Computed values

With revPBE, we obtain for Ga2AsBi (R3m) a mean density of states in a window of roughly ±0.2 eV centred on E_F of 0.073 states/eV per atom.